With r2SCAN+rVV10, we obtain for TbCo3B2 (space group P6/mmm, #191) a majority-minus-minority spin polarisation of the current of 0.00 %, an rms Fermi velocity of 3.39 10⁵ m/s, a smallest unscreened plasma frequency for any polarisation direction of 2.01 eV, a ρλ figure of merit of 19.6 10⁻¹⁶ Ω m², a resistivity times electron mean free path along the axis where the product is smallest of 9.5 10⁻¹⁶ Ω m² and a ρ × λ (worst-case axis) of 42.3 10⁻¹⁶ Ω m².